Simulation summary

## WSnMo$_2$Te$_8$ (tungsten tin molybdenum telluride) in P3m1
rev-vdW-DF2 results
remark: doubtful
average distance from the Sn site to its 6 nearest neighbors: 3.139 Å

## Zn$_3$Ge$_3$As$_4$F$_4$ in Imm2, fixed Zn$_3$Ge$_3$P$_4$F$_4$ cell
GGA-PBE results
density of electronic states g(E) within roughly 0.4 eV on either side of the Fermi level: 0.254 states/eV per atom

## potassium hexafluoromolybdate(III) (K$_3$MoF$_6$) in Fm$\bar{3}$m
r²SCAN results
cell volume per atom: 18 Å3/atom

## Cu3Au-type HfIr$_3$
GGA-PBEsol results
density of electronic states g(E) within roughly 0.2 eV on either side of the Fermi level: 0.719 states/eV per atom
mean carrier speed at the Fermi energy: 4.841 10⁵ m/s

## YGaO$_3$ (yttrium gallium oxide) in C2/m
MACE-MPA-0+D3(BJ) (machine-learned potential) results
lowest q = 0 optical phonon frequency ν$_{opt}$ (minus sign if imaginary): 50.60 cm-1

## ordered Cd$_{0.5}$Zn$_{0.5}$Se in P3m1
LDA results
electron band mass: 0.07 mₑ

## TaWN2 in Pmm2
GGA-PBEsol results
lattice constant a: 2.862 Å
lattice parameter b: 2.888 Å
unit-cell parameter c: 4.997 Å
mass density: 15.79 g/cc
average distance from each atom to its closest neighbor: 2.195 Å
shortest W–neighbor distance in the first coordination shell: 2.190 Å

## Li2CdSiS4 in I-4
HSE06@PBE results
computed VBM–CBM gap: 4.2 eV
lab value: Li2CdSiS4 (orthorhombic, Pmn21): band gap 3.76 eV

## Fe-Pt-Ni compound FePtNi$_6$ in Pmm2, +1.5% (001) biaxial strain
GGA-PBEsol results
cell volume per atom: 11 Å3/atom

## Pb2SnO3 in P21/m
GGA-PBE results
computed E$_g$^dir: 1.835 eV

## rock-salt LiCl in Fm-3m, +2% biaxial strain in the (001) plane, other dimensions held
GW (G0W0 from LDA) results
computed E$_g$^dir: 8.944 eV
lab value: unstrained LiCl (Fm-3m): band gap 9.33 eV

## CdNi$_7$O$_8$ (cadmium nickel oxide) in Amm2
PBE+U results
magnetic moment per atom: 0.1 μB/atom